{"compound": "reconstructed clean C54-TiSi2(001) after adsorption of 7.7 F per nm²", "system": "lateral cell area of 1.57 nm²", "method": "r2SCAN+rVV10", "remark": "a rebuilt layer, which a real surface needn't reach", "broken back-bond count per simulation cell": 35}
{"compound": "HfO2", "space_group": "Pca21", "system": "Re on Hf's site, in the growth that favours it most, with chemical potentials relative to the elements of 0 eV for Re and -6.41 eV for Hf", "method": "r2SCAN with HSE06 band edges", "remark": "not checked against measurements", "formation energy in the -4 charge state with the Fermi level at the valence band maximum [eV]": 20.56}
{"compound": "amorphous phase of In-Ga-Zn-O with 2:3:1 cation stoichiometry", "system": "H that isn't a hydroxyl's at an O vacancy holding one H (charge 0; with one electron trapped on metals)", "method": "HSE06 on r2SCAN geometries", "remark": "not checked against measurements; a learned potential made the glass; such forms are almost never the stable ones; some sites may ionize in a larger cell; some sites aren't minima in HSE06; some sites have a separate and much higher structure than the next lower charge's", "site-averaged isotropic hyperfine constant of ¹H (22 sites) [MHz]": 67, "isotropic part of the hydrogen-1 hyperfine tensor (lowest of 22 sites) [MHz]": 4.0, "max. a_iso(¹H) over 22 sites [MHz]": 343, "1σ spread in A_iso(¹H) across 22 sites [MHz]": 91, "Fermi contact term for ¹H, mean over the 5 sites bonded to 1 Ga [MHz]": 23, "Fermi contact term for ¹H, mean over the 3 sites bonded to 2 In [MHz]": 149}
{"compound": "GaSb", "system": "bromine atom occupying an antimony lattice site", "method": "DD-RSH-CAM", "remark": "an unsure finite-size correction; spin-orbit coupling matters here, and is left out", "trap level Et − Ev (+2/+1) [eV]": 0.52, "trap depth Ec − Et (+2/+1) [eV]": 0.50}